{"formula": "C6H15NO8", "sg": "P21", "xc": "r²SCAN+rVV10", "remark": "without LO-TO splitting", "highest phonon wavenumber at q = 0 (without LO–TO splitting) [cm-1]": 3425}
{"formula": "Er2SrO4", "sg": "Pnma", "case": "calculated at 300 K", "xc": "DFT (r2SCAN)", "median phonon MFP for thermal transport [nm]": 30, "median v_g of heat-carrying phonons [km s⁻¹]": 2.6, "thermal-conductivity-weighted median phonon lifetime [ps]": 10}
{"formula": "Sn3PdRh2Y3", "sg": "P-62m", "xc": "DFT (r2SCAN)", "dimensionless electron–phonon coupling (EPC) strength λ": 0.31, "share of the total EPC constant due to the three lowest-frequency phonon branches [%]": 32, "superconducting critical temperature T_c [K]": 0.00, "anisotropic T_c [K]": 0.16, "phonon-enhanced Sommerfeld coefficient [mJ/(K² mol of formula units)]": 11, "electronic density of states N(E_F) for both spin directions [per eV per atom]": 0.39}
{"formula": "zirconium thallium carbide MAX phase", "case": "CB electrons", "xc": "HSE06+SOC", "thermoelectric power at 900 K and a carrier density of 1e+18 cm⁻³ [uV/K]": 13, "thermoelectric power at 900 K and a carrier density of 1e+19 cm⁻³ [uV/K]": 13, "thermoelectric power at 900 K and a carrier density of 1e+20 cm⁻³ [uV/K]": 13, "thermoelectric power at 900 K and a carrier density of 1e+21 cm⁻³ [uV/K]": 14}
{"formula": "Sn5Rh6B2", "sg": "P-62m", "xc": "r²SCAN+SOC", "remark": "The undoped crystal's own electrons and holes change the coefficient by 10 μV/K or more up to 10²¹ per cm³ at 300 K, up to 10²¹ at 600 K and up to 10²¹ at 900 K, and the second set's often at heavier doping and lower temperature too. Those values hang on the overlap, and on giving electrons and holes the same relaxation time. r2SCAN can close a real gap. HSE06 gives these bands no gap", "Seebeck coefficient S_a of the undoped material at 300 K [uV/K]": -3, "Seebeck coefficient S_a of the undoped material at 600 K [uV/K]": -7, "Seebeck coefficient S_a of the undoped material at 900 K [uV/K]": -12, "thermoelectric power of the undoped crystal parallel to the c axis at 300 K [uV/K]": 13, "thermoelectric power of the undoped crystal parallel to the c axis at 600 K [uV/K]": 19, "thermoelectric power of the undoped crystal parallel to the c axis at 900 K [uV/K]": 22}
{"formula": "AgTaP4O13", "sg": "P212121", "xc": "DFT (r2SCAN)", "C11 [GPa]": 81.0, "C12 [GPa]": 17.9, "C13 [GPa]": 25.1, "C22 [GPa]": 130, "C23 [GPa]": 5.6, "C33 [GPa]": 42.5}
{"formula": "AuRb3Ge4", "sg": "Pmmn", "xc": "DFT (r2SCAN)", "wavenumber of the highest-lying longitudinal polar phonon [cm-1]": 264}
{"formula": "CdEr2S4", "sg": "Fd-3m", "xc": "DFT (r2SCAN)", "average ħω_LO [meV]": 36}